Simulation summary

an isolated pair of neutral Cl and Zn atoms, lowest electronic state found by scalar-relativistic r2SCAN -> E_HOMO at R = 1.1 Å -4.15 eV, E_HOMO at R = 1.2 Å -4.40 eV, E_HOMO at R = 1.3 Å -4.62 eV, E_HOMO at R = 1.4 Å -4.81 eV, E_HOMO at R = 1.5 Å -4.98 eV, E_HOMO at R = 1.6 Å -5.15 eV
isolated neutral Ni–Rb atom pair, minimum-energy electronic state among those found by scalar-relativistic r2SCAN -> E_HOMO at R = 1.2 Å -3.03 eV, E_HOMO at R = 1.3 Å -3.01 eV, E_HOMO at R = 1.4 Å -3.00 eV, E_HOMO at R = 1.5 Å -2.99 eV, E_HOMO at R = 1.6 Å -3.00 eV, E_HOMO at R = 1.8 Å -3.11 eV
isolated neutral Si–Re atom pair, minimum-energy electronic state among those found by scalar-relativistic r2SCAN -> E_HOMO at R = 2 Å -5.30 eV
isolated neutral Ru–In atom pair, minimum-energy electronic state among those found by scalar-relativistic r2SCAN -> E_HOMO at R = 2.4 Å -4.07 eV
isolated neutral He–Cs atom pair, minimum-energy electronic state among those found by scalar-relativistic r2SCAN -> E_HOMO at R = 0.1 Å -3.01 eV, E_HOMO at R = 0.125 Å -2.88 eV, E_HOMO at R = 0.15 Å -2.19 eV, E_HOMO at R = 0.2 Å -2.40 eV, E_HOMO at R = 0.25 Å -2.39 eV, E_HOMO at R = 0.3 Å -2.41 eV
isolated neutral B–Ge atom pair, minimum-energy electronic state among those found by scalar-relativistic r2SCAN -> E_HOMO at R = 0.8 Å -7.52 eV, E_HOMO at R = 0.9 Å -7.27 eV, E_HOMO at R = 1 Å -6.93 eV, E_HOMO at R = 1.1 Å -6.56 eV, E_HOMO at R = 1.2 Å -6.68 eV, E_HOMO at R = 1.3 Å -6.28 eV
isolated neutral P–Ni atom pair, minimum-energy electronic state among those found by scalar-relativistic r2SCAN -> E_HOMO at R = 1.8 Å -4.99 eV
isolated neutral Co–Sb atom pair, minimum-energy electronic state among those found by scalar-relativistic r2SCAN -> E_HOMO at R = 1.3 Å -4.50 eV, E_HOMO at R = 1.4 Å -4.22 eV, E_HOMO at R = 1.5 Å -4.70 eV, E_HOMO at R = 1.6 Å -4.78 eV, E_HOMO at R = 1.8 Å -4.71 eV, E_HOMO at R = 2 Å -4.74 eV
an isolated pair of neutral Xe and Hf atoms, lowest electronic state found by scalar-relativistic r2SCAN -> E_HOMO at R = 2.6 Å -3.42 eV, E_HOMO at R = 2.8 Å -3.47 eV, E_HOMO at R = 3 Å -3.51 eV, E_HOMO at R = 3.25 Å -3.55 eV, E_HOMO at R = 3.5 Å -3.59 eV
isolated neutral Al–W atom pair, minimum-energy electronic state among those found by scalar-relativistic r2SCAN -> E_HOMO at R = 0.25 Å -4.73 eV, E_HOMO at R = 0.3 Å -4.98 eV, E_HOMO at R = 0.35 Å -5.27 eV, E_HOMO at R = 0.4 Å -5.62 eV, E_HOMO at R = 0.45 Å -4.79 eV, E_HOMO at R = 0.5 Å -4.90 eV
isolated neutral Ga–Ir atom pair, minimum-energy electronic state among those found by scalar-relativistic r2SCAN -> E_HOMO at R = 0.35 Å -2.89 eV, E_HOMO at R = 0.4 Å -2.81 eV, E_HOMO at R = 0.45 Å -3.00 eV, E_HOMO at R = 0.5 Å -3.96 eV, E_HOMO at R = 0.6 Å -5.38 eV, E_HOMO at R = 0.7 Å -5.26 eV
isolated neutral Te–Hg atom pair, minimum-energy electronic state among those found by scalar-relativistic r2SCAN -> E_HOMO at R = 0.9 Å -1.99 eV, E_HOMO at R = 1 Å -3.00 eV, E_HOMO at R = 1.1 Å -5.33 eV, E_HOMO at R = 1.2 Å -6.88 eV, E_HOMO at R = 1.3 Å -6.56 eV, E_HOMO at R = 1.4 Å -6.29 eV
isolated neutral O–S atom pair, minimum-energy electronic state among those found by scalar-relativistic r2SCAN -> E_HOMO at R = 0.1 Å -2.81 eV, E_HOMO at R = 0.125 Å -1.37 eV, E_HOMO at R = 0.15 Å -2.26 eV, E_HOMO at R = 0.2 Å -4.80 eV, E_HOMO at R = 0.25 Å -6.08 eV, E_HOMO at R = 0.3 Å -6.17 eV
an isolated pair of neutral K and Ni atoms, lowest electronic state found by scalar-relativistic r2SCAN -> E_HOMO at R = 0.2 Å -4.57 eV, E_HOMO at R = 0.25 Å -3.20 eV, E_HOMO at R = 0.3 Å -3.87 eV, E_HOMO at R = 0.35 Å -3.51 eV, E_HOMO at R = 0.4 Å -3.23 eV, E_HOMO at R = 0.45 Å -3.95 eV
an isolated pair of neutral Y and Xe atoms, lowest electronic state found by scalar-relativistic r2SCAN -> E_HOMO at R = 1.4 Å -3.51 eV, E_HOMO at R = 1.5 Å -3.25 eV, E_HOMO at R = 1.6 Å -3.10 eV, E_HOMO at R = 1.8 Å -2.59 eV, E_HOMO at R = 2 Å -2.50 eV, E_HOMO at R = 2.2 Å -2.54 eV
isolated neutral As–Ir atom pair, minimum-energy electronic state among those found by scalar-relativistic r2SCAN -> E_HOMO at R = 0.8 Å -4.68 eV, E_HOMO at R = 0.9 Å -4.85 eV, E_HOMO at R = 1 Å -4.72 eV, E_HOMO at R = 1.1 Å -4.08 eV, E_HOMO at R = 1.2 Å -4.44 eV, E_HOMO at R = 1.3 Å -5.05 eV
isolated neutral Ne–Na atom pair, minimum-energy electronic state among those found by scalar-relativistic r2SCAN -> E_HOMO at R = 0.1 Å -2.53 eV, E_HOMO at R = 0.125 Å -1.01 eV, E_HOMO at R = 0.15 Å -2.19 eV, E_HOMO at R = 0.2 Å -6.82 eV, E_HOMO at R = 0.25 Å -7.35 eV, E_HOMO at R = 0.3 Å -6.23 eV
isolated neutral He–Zn atom pair, minimum-energy electronic state among those found by scalar-relativistic r2SCAN -> E_HOMO at R = 2 Å -5.69 eV, E_HOMO at R = 2.2 Å -5.85 eV, E_HOMO at R = 2.4 Å -5.97 eV, E_HOMO at R = 2.6 Å -6.06 eV, E_HOMO at R = 2.8 Å -6.11 eV, E_HOMO at R = 3 Å -6.15 eV
isolated neutral Cs–Hg atom pair, minimum-energy electronic state among those found by scalar-relativistic r2SCAN -> E_HOMO at R = 0.4 Å -3.84 eV, E_HOMO at R = 0.45 Å -4.21 eV, E_HOMO at R = 0.5 Å -4.11 eV, E_HOMO at R = 0.6 Å -4.03 eV, E_HOMO at R = 0.7 Å -2.02 eV, E_HOMO at R = 0.8 Å -3.28 eV
isolated neutral Ca–Lu atom pair, minimum-energy electronic state among those found by scalar-relativistic r2SCAN -> E_HOMO at R = 1.3 Å -3.17 eV, E_HOMO at R = 1.4 Å -3.00 eV, E_HOMO at R = 1.5 Å -2.68 eV, E_HOMO at R = 1.6 Å -2.38 eV, E_HOMO at R = 1.8 Å -2.10 eV, E_HOMO at R = 2 Å -2.49 eV
isolated neutral Li–Re atom pair, minimum-energy electronic state among those found by scalar-relativistic r2SCAN -> E_HOMO at R = 1.5 Å -4.77 eV, E_HOMO at R = 1.6 Å -4.53 eV, E_HOMO at R = 1.8 Å -3.92 eV, E_HOMO at R = 2 Å -3.40 eV, E_HOMO at R = 2.2 Å -3.03 eV
isolated neutral Ag–Ba atom pair, minimum-energy electronic state among those found by scalar-relativistic r2SCAN -> E_HOMO at R = 1.4 Å -2.54 eV, E_HOMO at R = 1.5 Å -2.51 eV, E_HOMO at R = 1.6 Å -2.46 eV, E_HOMO at R = 1.8 Å -2.32 eV, E_HOMO at R = 2 Å -2.79 eV, E_HOMO at R = 2.2 Å -2.82 eV
isolated neutral F–Se atom pair, minimum-energy electronic state among those found by scalar-relativistic r2SCAN -> E_HOMO at R = 0.45 Å -5.04 eV, E_HOMO at R = 0.5 Å -4.47 eV, E_HOMO at R = 0.6 Å -4.49 eV, E_HOMO at R = 0.7 Å -4.30 eV, E_HOMO at R = 0.8 Å -3.84 eV, E_HOMO at R = 0.9 Å -3.76 eV
isolated neutral Si–V atom pair, minimum-energy electronic state among those found by scalar-relativistic r2SCAN -> E_HOMO at R = 0.15 Å -6.60 eV, E_HOMO at R = 0.2 Å -5.72 eV, E_HOMO at R = 0.25 Å -5.48 eV, E_HOMO at R = 0.3 Å -3.85 eV, E_HOMO at R = 0.35 Å -3.69 eV, E_HOMO at R = 0.4 Å -3.36 eV
isolated neutral Co–Br atom pair, minimum-energy electronic state among those found by scalar-relativistic r2SCAN -> E_HOMO at R = 0.25 Å -6.34 eV, E_HOMO at R = 0.3 Å -6.64 eV, E_HOMO at R = 0.35 Å -4.20 eV, E_HOMO at R = 0.4 Å -3.92 eV, E_HOMO at R = 0.45 Å -4.14 eV, E_HOMO at R = 0.5 Å -3.53 eV
isolated neutral P–Ge atom pair, minimum-energy electronic state among those found by scalar-relativistic r2SCAN -> E_HOMO at R = 1.8 Å -6.63 eV, E_HOMO at R = 2 Å -6.21 eV
an isolated pair of neutral O and Cs atoms, lowest electronic state found by scalar-relativistic r2SCAN -> E_HOMO at R = 1.1 Å -2.63 eV, E_HOMO at R = 1.2 Å -2.85 eV, E_HOMO at R = 1.3 Å -3.08 eV, E_HOMO at R = 1.4 Å -3.35 eV, E_HOMO at R = 1.5 Å -3.65 eV, E_HOMO at R = 1.6 Å -4.00 eV
isolated neutral Na–In atom pair, minimum-energy electronic state among those found by scalar-relativistic r2SCAN -> E_HOMO at R = 0.5 Å -6.20 eV, E_HOMO at R = 0.6 Å -6.08 eV, E_HOMO at R = 0.7 Å -5.36 eV, E_HOMO at R = 0.8 Å -4.86 eV, E_HOMO at R = 0.9 Å -4.19 eV, E_HOMO at R = 1 Å -4.74 eV
isolated neutral Cl–Mn atom pair, minimum-energy electronic state among those found by scalar-relativistic r2SCAN -> E_HOMO at R = 1.8 Å -4.20 eV, E_HOMO at R = 2 Å -4.72 eV
isolated neutral Li–In atom pair, minimum-energy electronic state among those found by scalar-relativistic r2SCAN -> E_HOMO at R = 1.4 Å -4.08 eV, E_HOMO at R = 1.5 Å -3.95 eV, E_HOMO at R = 1.6 Å -3.82 eV, E_HOMO at R = 1.8 Å -3.61 eV, E_HOMO at R = 2 Å -3.50 eV, E_HOMO at R = 2.2 Å -3.28 eV
isolated neutral Nb–Hf atom pair, minimum-energy electronic state among those found by scalar-relativistic r2SCAN -> E_HOMO at R = 1.4 Å -3.33 eV, E_HOMO at R = 1.5 Å -2.88 eV, E_HOMO at R = 1.6 Å -2.60 eV, E_HOMO at R = 1.8 Å -3.72 eV, E_HOMO at R = 2 Å -3.49 eV, E_HOMO at R = 2.2 Å -3.27 eV
an isolated pair of neutral Ga and Os atoms, lowest electronic state found by scalar-relativistic r2SCAN -> E_HOMO at R = 0.8 Å -4.98 eV, E_HOMO at R = 0.9 Å -4.94 eV, E_HOMO at R = 1 Å -4.89 eV, E_HOMO at R = 1.1 Å -4.85 eV, E_HOMO at R = 1.2 Å -4.82 eV, E_HOMO at R = 1.3 Å -4.56 eV